lanthanum manganese oxide LaMnO4 (space group I4_1/amd, No. 141) by r2SCAN+U shifted to the HSE06 gap → absorption threshold for vertical transitions at α = 1 μm⁻¹ 3.22 eV, computed excess of the optical onset over the energy gap 0.12 eV, absorption threshold for vertical transitions at α = 10 μm⁻¹ 3.22 eV, direct optical absorption coefficient α at λ = 589 nm 0.00 per μm, ideal PCE at 0.5 μm absorber thickness (direct transitions only) 2.6 %
scheelite-type strontium chromate by r2SCAN shifted to the HSE06 gap → absorption threshold for vertical transitions at α = 1 μm⁻¹ 3.99 eV, computed excess of the optical onset over the energy gap 0.14 eV, absorption threshold for vertical transitions at α = 10 μm⁻¹ 4.20 eV, direct optical absorption coefficient α at λ = 589 nm 0.00 per μm, ideal PCE at 0.5 μm absorber thickness (direct transitions only) 0.0 %
K2TiO2S (space group C2/c, No. 15) by r2SCAN shifted to the HSE06 gap → absorption threshold for vertical transitions at α = 1 μm⁻¹ 4.28 eV, computed excess of the optical onset over the energy gap 0.44 eV, absorption threshold for vertical transitions at α = 10 μm⁻¹ 4.48 eV, direct optical absorption coefficient α at λ = 589 nm 0.00 per μm, ideal PCE at 0.5 μm absorber thickness (direct transitions only) 0.0 %
sodium lithium plutonium chloride Na2LiPuCl6 (space group R3, No. 146) by r2SCAN+rVV10 shifted to the HSE06 gap → absorption threshold for vertical transitions at α = 1 μm⁻¹ 6.03 eV, computed excess of the optical onset over the energy gap 2.33 eV, absorption threshold for vertical transitions at α = 10 μm⁻¹ 6.28 eV, direct optical absorption coefficient α at λ = 589 nm 0.00 per μm, ideal PCE at 0.5 μm absorber thickness (direct transitions only) 0.1 %
C11H17NO3 (space group P1, No. 1) by r2SCAN+rVV10 shifted to the HSE06 gap → absorption threshold for vertical transitions at α = 1 μm⁻¹ 5.77 eV, computed excess of the optical onset over the energy gap 0.01 eV, absorption threshold for vertical transitions at α = 10 μm⁻¹ 5.79 eV, direct optical absorption coefficient α at λ = 589 nm 0.00 per μm, ideal PCE at 0.5 μm absorber thickness (direct transitions only) 0.0 %
Cs2B4O5(OH)4·H2O (space group P-1) by r2SCAN shifted to the HSE06 gap → absorption threshold for vertical transitions at α = 1 μm⁻¹ 7.42 eV, computed excess of the optical onset over the energy gap 0.51 eV, absorption threshold for vertical transitions at α = 10 μm⁻¹ 8.75 eV, direct optical absorption coefficient α at λ = 589 nm 0.00 per μm, ideal PCE at 0.5 μm absorber thickness (direct transitions only) 0.0 %
rubidium yttrium copper chloride RbYCuCl5 (space group C2/c, No. 15) by r2SCAN+rVV10 shifted to the HSE06 gap → absorption threshold for vertical transitions at α = 1 μm⁻¹ 3.99 eV, computed excess of the optical onset over the energy gap 0.08 eV, absorption threshold for vertical transitions at α = 10 μm⁻¹ 4.42 eV, direct optical absorption coefficient α at λ = 589 nm 0.00 per μm, ideal PCE at 0.5 μm absorber thickness (direct transitions only) 0.0 %
Cs2CdCr4O14·2H2O (space group P-1, No. 2) by r2SCAN shifted to the HSE06 gap → absorption threshold for vertical transitions at α = 1 μm⁻¹ 4.23 eV, computed excess of the optical onset over the energy gap 0.05 eV, absorption threshold for vertical transitions at α = 10 μm⁻¹ 4.37 eV, direct optical absorption coefficient α at λ = 589 nm 0.00 per μm, ideal PCE at 0.5 μm absorber thickness (direct transitions only) 0.0 %
C2H9N4O4PS (space group P-1) by r2SCAN+rVV10 shifted to the HSE06 gap → absorption threshold for vertical transitions at α = 1 μm⁻¹ 4.63 eV, computed excess of the optical onset over the energy gap 0.10 eV, absorption threshold for vertical transitions at α = 10 μm⁻¹ 4.77 eV, direct optical absorption coefficient α at λ = 589 nm 0.00 per μm, ideal PCE at 0.5 μm absorber thickness (direct transitions only) 0.0 %
K2Ga2O(PO4)2 (space group P-1, No. 2) by r2SCAN shifted to the HSE06 gap → absorption threshold for vertical transitions at α = 1 μm⁻¹ 6.46 eV, computed excess of the optical onset over the energy gap 0.56 eV, absorption threshold for vertical transitions at α = 10 μm⁻¹ 7.44 eV, direct optical absorption coefficient α at λ = 589 nm 0.00 per μm, ideal PCE at 0.5 μm absorber thickness (direct transitions only) 0.0 %
SrAg2CuF6 (space group P21/c) by r2SCAN shifted to the HSE06 gap → absorption threshold for vertical transitions at α = 1 μm⁻¹ 3.89 eV, computed excess of the optical onset over the energy gap 0.11 eV, absorption threshold for vertical transitions at α = 10 μm⁻¹ 7.38 eV, direct optical absorption coefficient α at λ = 589 nm 0.00 per μm, ideal PCE at 0.5 μm absorber thickness (direct transitions only) 0.1 %
Mg2ZnSeS2 (space group Cmc2_1, No. 36) by r2SCAN shifted to the HSE06 gap → absorption threshold for vertical transitions at α = 1 μm⁻¹ 3.85 eV, computed excess of the optical onset over the energy gap 0.04 eV, absorption threshold for vertical transitions at α = 10 μm⁻¹ 4.89 eV, direct optical absorption coefficient α at λ = 589 nm 0.00 per μm, ideal PCE at 0.5 μm absorber thickness (direct transitions only) 0.2 %
kalicinite (potassium bicarbonate) by r2SCAN+rVV10 shifted to the HSE06 gap → absorption threshold for vertical transitions at α = 1 μm⁻¹ 8.00 eV, computed excess of the optical onset over the energy gap 0.79 eV, absorption threshold for vertical transitions at α = 10 μm⁻¹ 8.58 eV, direct optical absorption coefficient α at λ = 589 nm 0.00 per μm, ideal PCE at 0.5 μm absorber thickness (direct transitions only) 0.0 %
potassium hafnium chloride K2HfCl8 (space group C2/m, No. 12) by r2SCAN+rVV10 shifted to the HSE06 gap → absorption threshold for vertical transitions at α = 1 μm⁻¹ 4.56 eV, computed excess of the optical onset over the energy gap 0.16 eV, absorption threshold for vertical transitions at α = 10 μm⁻¹ 4.66 eV, direct optical absorption coefficient α at λ = 589 nm 0.00 per μm, ideal PCE at 0.5 μm absorber thickness (direct transitions only) 0.0 %
ordered VBr1.5Cl0.5 (space group C2/m, No. 12) by r2SCAN+U+rVV10 shifted to the HSE06 gap → absorption threshold for vertical transitions at α = 1 μm⁻¹ 4.20 eV, computed excess of the optical onset over the energy gap 0.18 eV, absorption threshold for vertical transitions at α = 10 μm⁻¹ 5.42 eV, direct optical absorption coefficient α at λ = 589 nm 0.00 per μm, ideal PCE at 0.5 μm absorber thickness (direct transitions only) 0.0 %
cesium rubidium molybdenum oxide CsRbMoO4 (space group P2_1/m, No. 11) by r2SCAN shifted to the HSE06 gap → absorption threshold for vertical transitions at α = 1 μm⁻¹ 6.17 eV, computed excess of the optical onset over the energy gap 0.05 eV, absorption threshold for vertical transitions at α = 10 μm⁻¹ 6.22 eV, direct optical absorption coefficient α at λ = 589 nm 0.00 per μm, ideal PCE at 0.5 μm absorber thickness (direct transitions only) 0.0 %
Na3GdI2Br4 (space group C2, No. 5) by r2SCAN+rVV10 shifted to the HSE06 gap → absorption threshold for vertical transitions at α = 1 μm⁻¹ 4.39 eV, computed excess of the optical onset over the energy gap 0.12 eV, absorption threshold for vertical transitions at α = 10 μm⁻¹ 5.92 eV, direct optical absorption coefficient α at λ = 589 nm 0.00 per μm, ideal PCE at 0.5 μm absorber thickness (direct transitions only) 0.0 %
sodium thallium actinium bromide Na2TlAcBr6 (space group R3, No. 146) by r2SCAN shifted to the HSE06 gap + SOC → absorption threshold for vertical transitions at α = 1 μm⁻¹ 4.61 eV, computed excess of the optical onset over the energy gap 0.01 eV, absorption threshold for vertical transitions at α = 10 μm⁻¹ 4.74 eV, direct optical absorption coefficient α at λ = 589 nm 0.00 per μm, ideal PCE at 0.5 μm absorber thickness (direct transitions only) 0.0 %
rubidium indium bromide Rb2InBr3 (space group C2/c, No. 15) by r2SCAN+rVV10 shifted to the HSE06 gap → absorption threshold for vertical transitions at α = 1 μm⁻¹ 3.79 eV, computed excess of the optical onset over the energy gap 0.10 eV, absorption threshold for vertical transitions at α = 10 μm⁻¹ 3.89 eV, direct optical absorption coefficient α at λ = 589 nm 0.00 per μm, ideal PCE at 0.5 μm absorber thickness (direct transitions only) 0.3 %
C18H20Cl6N2Si2 (space group P-1) by r2SCAN+rVV10 shifted to the HSE06 gap → absorption threshold for vertical transitions at α = 1 μm⁻¹ 4.45 eV, computed excess of the optical onset over the energy gap 0.33 eV, absorption threshold for vertical transitions at α = 10 μm⁻¹ 4.97 eV, direct optical absorption coefficient α at λ = 589 nm 0.00 per μm, ideal PCE at 0.5 μm absorber thickness (direct transitions only) 0.0 %
sodium neptunium titanium oxide NaNpTiO5 (space group C2/c, No. 15) by r2SCAN shifted to the HSE06 gap → absorption threshold for vertical transitions at α = 1 μm⁻¹ 3.08 eV, computed excess of the optical onset over the energy gap 0.25 eV, absorption threshold for vertical transitions at α = 10 μm⁻¹ 3.21 eV, direct optical absorption coefficient α at λ = 589 nm 0.00 per μm, ideal PCE at 0.5 μm absorber thickness (direct transitions only) 3.7 %
Li5S2Cl (space group P2_1/c, No. 14) by r2SCAN shifted to the HSE06 gap → absorption threshold for vertical transitions at α = 1 μm⁻¹ 5.17 eV, computed excess of the optical onset over the energy gap 0.41 eV, absorption threshold for vertical transitions at α = 10 μm⁻¹ 5.78 eV, direct optical absorption coefficient α at λ = 589 nm 0.00 per μm, ideal PCE at 0.5 μm absorber thickness (direct transitions only) 0.0 %
Cr2O2BrF (space group Pmm2, No. 25) by r2SCAN+U+rVV10 shifted to the HSE06 gap → absorption threshold for vertical transitions at α = 1 μm⁻¹ 3.35 eV, computed excess of the optical onset over the energy gap 0.10 eV, absorption threshold for vertical transitions at α = 10 μm⁻¹ 4.16 eV, direct optical absorption coefficient α at λ = 589 nm 0.00 per μm, ideal PCE at 0.5 μm absorber thickness (direct transitions only) 1.9 %
C39H31NO4S (space group P1, No. 1) by r2SCAN+rVV10 shifted to the HSE06 gap → absorption threshold for vertical transitions at α = 1 μm⁻¹ 3.28 eV, computed excess of the optical onset over the energy gap 0.01 eV, absorption threshold for vertical transitions at α = 10 μm⁻¹ 3.28 eV, direct optical absorption coefficient α at λ = 589 nm 0.00 per μm, ideal PCE at 0.5 μm absorber thickness (direct transitions only) 1.4 %